Calculated properties

Within r2SCAN, Al on La's site next to Sr on La's site in hexagonal La2O3 (P-3m1) (charge -1, C1 but nearly Cs symmetry) is found to have a mean distance from Al to 4 O neighbours (for the defect's Al) of 1.799 Å and a net spin moment of 0 μB.